Calculated properties

Formula & Case & Theory & Remark & Result \\
\hline
CoSi$_2$(111) terminating in a Si-Co-Si sandwich layer, without adsorbates & (dimethylamino)trimethylsilane adsorbed, 1.10 nm² cell & r2SCAN+rVV10 & - & shortest adsorbate–surface N–Si distance (N of the adsorbate, Si of the surface) 2.08 Å; maximum Si-N bond elongation upon adsorption 7 %; net Bader charge of the adsorbed molecule -0.04 e \\
amorphous Si$_3$N$_4$ with surface densities of 4.3 NH$_2$ and 4.3 NH per nm² & (3-aminopropyl)triethoxysilane adsorbed, 1.16 nm² cell & r2SCAN+rVV10 & crowded by its periodic images; one patch of a glass that a learned potential made; the slab has a lower form & shortest adsorbate–surface N–Si distance (N of the adsorbate, Si of the surface) 2.04 Å; shortest adsorbate–surface H–N distance (H of the adsorbate, N of the surface) 1.91 Å; shortest adsorbate–surface O–H distance (O of the adsorbate, H of the surface) 2.04 Å; net Bader charge of the adsorbed molecule -0.02 e \\